Calculations on an isolated sheet of TiSnSe4 (C2/m, no. 12) (number of layers: 1) with LDA yield a ΔH_f of -0.63 eV/atom.
Experimentally, LiH (Fm-3m) has a formation enthalpy of -21.61 kcal/mol (rock-salt, 298 K). Calculations on NaCl-type LiH with SevenNet-0 (machine-learned potential) yield a ΔH_f of -0.41 eV/atom.
Calculations on Ru2CoPtAl4 (P4/mmm, no. 123) with PBEsol yield a ΔH_f of -0.76 eV/atom.
Calculations on ordered Mg0.25Cd0.25Zn0.5O (Amm2, no. 38) with r²SCAN yield a ΔH_f of -1.80 eV/atom.
Calculations on an isolated sheet of ordered Sn0.5Ge0.5Bi2Te4 (Cm, no. 8) (number of layers: 1) with SevenNet-l3i5+D3(BJ) (machine-learned potential) yield a ΔH_f of -0.16 eV/atom.
Calculations on GaBi (P4/nmm, no. 129) with BLYP (remark: doubtful: it includes the strain energy of another functional's geometry) yield a ΔH_f of 0.11 eV/atom.
With LDA, we obtain for a sheet of NbWTe4 (Cm) (1 layer) a ΔH_f of -0.12 eV/atom.
Calculations on Hf2ZrC3 (Immm, no. 71) with PET-OMat-S (machine-learned potential) yield a ΔH_f of -0.97 eV/atom.
Calculations on AgAl (P-6m2) with MS2 (remark: doubtful: it includes the strain energy of another functional's geometry) yield a ΔH_f of -0.08 eV/atom.
Calculations on Mg2Zn3CdO6 (Cm) with SevenNet-l3i5 (machine-learned potential) yield a ΔH_f of -1.73 eV/atom.
Calculations on Sn4SeS3 (Pm-3m) with r²SCAN (remark: doubtful: it includes the strain energy of another functional's geometry) yield a ΔH_f of -0.39 eV/atom.
In experiments on InTe (I4/mcm), the formation enthalpy is -17.2 kcal/mol (298 K). With RPBE+D3, we obtain for InTe (R3m, no. 160) a ΔH_f of -0.39 eV/atom.
Calculations on WMoC (P21/c, no. 14) with LDA (remark: doubtful: it includes the strain energy of another functional's geometry) yield a ΔH_f of -0.17 eV/atom.
With PET-OMAD-S (machine-learned potential), we obtain for HfZr3Se7S (C2) a ΔH_f of -1.24 eV/atom.
Calculations on Cs2PbCdBr2Cl4 (P4/mmm, no. 123) with PBE yield a ΔH_f of -1.47 eV/atom.
With SevenNet-l3i5 (machine-learned potential), we obtain for TaMnIrAl (F-43m, no. 216) a ΔH_f of -0.65 eV/atom.
Calculations on ZrPtGe2 (Pmn21, no. 31) with PBEsol yield a ΔH_f of -0.63 eV/atom.
With PBE+D3, we obtain for ZnI2O6 (P3, no. 143) (remark: doubtful: it includes the strain energy of another functional's geometry) a ΔH_f of -0.37 eV/atom.
With AM05, we obtain for NiPdGe2 (Pmn21) (remark: doubtful: it includes the strain energy of another functional's geometry) a ΔH_f of -0.40 eV/atom.
Measurements on BP (cubic, F-43m) find a formation enthalpy of -115.5 kJ/mol (298 K). Calculations on wurtzite BP (P63mc) with PET-OMat-S (machine-learned potential) yield a ΔH_f of -0.41 eV/atom.
Calculations on ordered CuInS0.5Te1.5 (C2, no. 5) with r²SCAN (remark: doubtful: it includes the strain energy of another functional's geometry) yield a ΔH_f of -0.42 eV/atom.
Calculations on Lu2InSbO6 (R3, no. 146) with MACE-MPA-0+D3(BJ) (machine-learned potential) yield a ΔH_f of -2.70 eV/atom.
Calculations on Ta3ReS4Te4 (Pm) with PBEsol (remark: doubtful: it includes the strain energy of another functional's geometry) yield a ΔH_f of -0.68 eV/atom.
Calculations on CuAuIn2 (Cmmm, no. 65) with PBE yield a ΔH_f of -0.05 eV/atom.